Computed values

compound	symmetry	system	theory	remark	result
GaInO4Zn	#10	Al_{Ga}-V_{O}, Ga and Zn ordered in rows, charge +2, C1 symmetry, local vibrational mode: the 2nd highest of 4	HSE06 at r2SCAN's lattice	its lab check passed, but had no case like this; the structure may be metastable in r2SCAN	harmonic frequency 778 cm^-1
surface reaction SiH2I2_ad → SiHI2_ad + H_ad on Si-terminated MoSi2(112) (tetragonal phase) in the presence of 12.1 coadsorbed O per nm²	-	1.24 nm² surface supercell	optB88-vdW//rev-vdW-DF2	the same calculation in rev-vdW-DF2 missed its lab check on clean surfaces' barriers; the surface itself rearranges; the layer has a lower arrangement that the search missed; may include a further rebuilding of the surface	activation barrier relative to the adsorbed reactant 1.07 eV; E_a,rev (from separately adsorbed products) 1.36 eV
C2H2 adsorbed on the Cu (111) facet	-	-	r2SCAN+rVV10//rev-vdW-DF2	the same calculation in rev-vdW-DF2 missed its lab check	adsorption energy E_ads (negative = bound) -1.90 eV; formation energy referenced to gas-phase CH4 and H2 3.01 eV
gas-phase reaction AlCl2(dmp) → AlCl2 + dmp	-	dmp: 3-dimethylaminopropyl	a collision-limit estimate on CCSD(T)//PBE0-D3(BJ)	not checked against measurements	upper-limit estimate of log10(k_∞ / s⁻¹) at T = 200 °C -30.7; upper-limit estimate of log10(k_∞ / s⁻¹) at T = 300 °C -21.6; upper-limit estimate of log10(k_∞ / s⁻¹) at T = 400 °C -15.3
bare AlN(10-10) surface	-	surface Al atom (bonded to 3 N, and to C of the adsorbate; 0.2 Å above the adsorbate-free surface's top heavy atom) beside reacted SiHMe3 (split into C2H7Si (on Al and N) and CH3 (on Al)), adsorbed at a surface density of 1.08 × 10¹⁴ per cm²	PBEsol ΔSCF on r2SCAN+rVV10 geometries	its lab check passed, but had no case like this; other products may be lower	Al 2p3/2 core-level shift with respect to the substrate line 0.36 eV
freestanding (-101)-oriented monoclinic Hf0.5Zr0.5O2 (P21/c) thin film with a thickness of 5 cation layers	-	Hf/Zr/Hf/Zr plane sequence, bare faces	one-shot HSE06 on r2SCAN+rVV10 orbitals and geometries	not checked against measurements; the k-mesh can miss a band edge	depth of the valence band maximum below the higher of the two surface vacuum levels 7.61 eV; surface ionization potential on the side where the vacuum level lies lower 7.56 eV; E_vac − E_CBM at the surface with the higher vacuum level 2.11 eV; lower-vacuum-level-side electron affinity 2.06 eV; calculated E_gap (counting any surface states) 5.50 eV
the gas-phase dissociative electron attachment e⁻ + ZnCl2(py) → ZnCl(py)⁻ (as loosely held pieces) + Cl	-	py: pyridine	B2GP-PLYP-D3(BJ)//ωB97X-D3(BJ)	not checked against measurements	thermodynamic threshold (T = 0 K) 2.98 eV
the reaction CHCC* → CHC* + C* on Al/Sc-terminated Al3Sc(111)	-	-	harmonic transition-state theory on r2SCAN+rVV10//rev-vdW-DF2	the same calculation in rev-vdW-DF2 missed its lab check on barriers; a much lower path may exist	log10 k_fwd (s⁻¹) at 200 °C 0.5; log10 k_fwd (s⁻¹) at 300 °C 2.6; log10 k_fwd (s⁻¹) at 400 °C 4.2
the gas-phase ion-pair formation e⁻ + WCl2 → WCl⁺ + Cl⁻ + e⁻	-	-	r2SCAN-D4//ωB97X-D3(BJ)	not checked against measurements; a ground state's spin is unsure	thermodynamic threshold (T = 0 K) 8.96 eV
bare Mo(110)	-	MoCl5 adsorbed on a full inhibitor layer of p-toluidine (bound by toluidine → C7H8N* + ½ H2; 2.0 per nm²), less one molecule per cell,, 1.54 nm² cell, gas at 10 Pa	transition-state theory on r2SCAN+rVV10	not checked against measurements; with estimated vibrations	log10 of the equilibrium fractional coverage by the intact molecule at 400 °C, ignoring reactions 0.0
amorphous Si3N4, surface groups: 4.3 NH2/nm² + 4.3 NH/nm²	-	reaction [C5H7O2]* + Mo(cht)(CO)3 → [C5H7O2]Mo(cht)(CO)2* + CO (Mo(cht)(CO)3 = tricarbonyl(cycloheptatriene)molybdenum) at a full inhibitor layer of acetylacetone (enol) (bound by Hacac + NH2* → C5H7O2* + NH3; 3.4 per nm²), less one molecule per cell,, 1.16 nm² surface unit cell	rev-vdW-DF2//r2SCAN+rVV10	not checked against measurements; an unconfirmed saddle; its edge-sharing tetrahedra may be unusually reactive; one patch of a glass that a learned potential made; the slab has a lower form	transition-state level, with the zero of energy at the separated reactants 0.83 eV; activation barrier relative to the adsorbed state 1.53 eV
(benzene)(1,3-cyclohexadiene)ruthenium adsorbed on TiN(111), with a full layer of NH in the places of the next N	-	molecular adsorption, coverage 1.08 nm⁻²	rev-vdW-DF2	not checked against measurements; an idealized termination	adsorption energy (negative if bound) -0.59 eV